First-principles data

| crystal | system | theory | remark | orders of magnitude by which uptake on Ru(0001) is faster than on ZrO2 at 150 °C | orders of magnitude by which uptake on Ru(0001) is faster than on ZrO2 at 250 °C | orders of magnitude by which uptake on Ru(0001) is faster than on ZrO2 at 350 °C |
|---|---|---|---|---|---|---|
| bare Ru(0001) surface against a hydroxylated ZrO2(-111) surface of the monoclinic phase, with 4.5 bridging OH per nm² | initial uptake of bis(ethylcyclopentadienyl)ruthenium after the inhibitor trimethoxy(propyl)silane (100 Pa; a layer with a one-molecule gap in each cell wherever it stays), precursor pressure at the surface 10 Pa | transition-state theory on rev-vdW-DF2//r2SCAN+rVV10 (no better than guessing on published processes) | this method missed its lab check on sticking probabilities; first steps on ideal surfaces, not a film's selectivity; this approach missed its lab check on selectivity; uptake on ZrO2 may be too low | 30.3 | 25.7 | 22.5 |